Calculated properties

DFT-PBEsol run on orthorhombic Sr₂FeO₃ (Immm) (remark: doubtful: the moment doesn't fit the electron count, so bands are partly filled on this k-mesh) finished: density of states within about 0.4 eV of the Fermi level = 0.444 states/eV per atom, spin polarisation near the Fermi level = -75.96 %, largest spin moment on one atom = 2.327 μB; vs measured: Sr2FeO3 (phase not stated): ordered moment 3.1 μB (for Fe)
DFT-PBEsol run on monoclinic Pb₂CdSnTe₄ (P2/m) finished: bulk modulus = 47 GPa